Calculated properties

compound  symmetry  method  result
barium nickel neptunium sulfide (BaNiNpS3)  Cmcm, no. 63  r2SCAN meta-GGA  electron density of states mass 0.45 m_e; effective density of conduction states at 300 K 7.7e+18 per cm³; distance to the next conduction band of its spin 0.47 eV; distance to the conduction bottom of the other spin 0.73 eV; hole mass 3.4 m_e; hole density of states mass 3.1 m_e
SrEuAg2Te2F2  P4mm, no. 99  r2SCAN meta-GGA  electron density of states mass 0.16 m_e; effective density of conduction states at 300 K 1.6e+18 per cm³; distance to the next conduction band of its spin 1.05 eV; distance to the conduction bottom of the other spin 0.14 eV; hole density of states mass 28 m_e; effective density of valence states at 300 K 3.7e+21 per cm³
gold indium sulfide (AuInS2)  P6_3/mmc, no. 194  r2SCAN meta-GGA  electron density of states mass 0.23 m_e; effective density of conduction states at 300 K 2.7e+18 per cm³; distance to the next conduction band 1.17 eV; hole mass 0.65 m_e; hole density of states mass 4.0 m_e; effective density of valence states at 300 K 2e+20 per cm³
radium strontium indium oxide (RaSr2In6O12)  P-6, no. 174  r2SCAN meta-GGA  electron density of states mass 0.25 m_e; effective density of conduction states at 300 K 3.2e+18 per cm³; distance to the next conduction band 1.55 eV; hole mass 5.7 m_e; hole density of states mass 18 m_e; effective density of valence states at 300 K 1.9e+21 per cm³
Sr3Co2O6  C2/c  r2SCAN+U  electron density of states mass 24 m_e; effective density of conduction states at 300 K 3e+21 per cm³; distance to the next conduction band of its spin 0.00 eV; hole mass 6.4 m_e; hole density of states mass 8.3 m_e; effective density of valence states at 300 K 6e+20 per cm³
cesium lithium silver fluoride (Cs2LiAg3F12)  R-3, no. 148  r2SCAN meta-GGA  electron density of states mass 23 m_e; effective density of conduction states at 300 K 2.8e+21 per cm³; distance to the next conduction band 0.00 eV; hole mass 5.3 m_e; hole density of states mass 5.5 m_e; effective density of valence states at 300 K 3.2e+20 per cm³
lithium copper oxide (Li4CuO3)  Cc, no. 9  r2SCAN meta-GGA  electron density of states mass 19 m_e; effective density of conduction states at 300 K 2.1e+21 per cm³; distance to the next conduction band of its spin 0.01 eV; hole mass 4.0 m_e; hole density of states mass 6.4 m_e; effective density of valence states at 300 K 4.1e+20 per cm³
MnInCl2F  P4/mmm, no. 123  r2SCAN+U  electron density of states mass 0.30 m_e; effective density of conduction states at 300 K 4.2e+18 per cm³; distance to the next conduction band of its spin 1.20 eV; hole mass 0.50 m_e; hole density of states mass 0.49 m_e; effective density of valence states at 300 K 8.6e+18 per cm³
K2NiF4-type K2MnF4  -  r2SCAN+U  electron density of states mass 0.55 m_e; effective density of conduction states at 300 K 1e+19 per cm³; distance to the next conduction band of its spin 1.63 eV; hole mass 35 m_e; hole density of states mass 20 m_e; effective density of valence states at 300 K 2.2e+21 per cm³
TlPbSeI  R3m, no. 160  r2SCAN+rVV10  electron density of states mass 1.1 m_e; effective density of conduction states at 300 K 2.9e+19 per cm³; distance to the next conduction band 1.54 eV; hole mass 0.36 m_e; hole density of states mass 0.35 m_e; effective density of valence states at 300 K 5.1e+18 per cm³
Sr(AsF6)2  Pm-3m, no. 221  r2SCAN meta-GGA  electron density of states mass 0.81 m_e; effective density of conduction states at 300 K 1.8e+19 per cm³; distance to the next conduction band 0.84 eV; hole mass 6.5 m_e; hole density of states mass 4.3 m_e; effective density of valence states at 300 K 2.2e+20 per cm³
C14H13BN6ORuS  P-1, no. 2  r2SCAN+rVV10  electron density of states mass 10 m_e; effective density of conduction states at 300 K 8.4e+20 per cm³; distance to the next conduction band 0.06 eV; hole mass 43 m_e; hole density of states mass 11 m_e; effective density of valence states at 300 K 9.2e+20 per cm³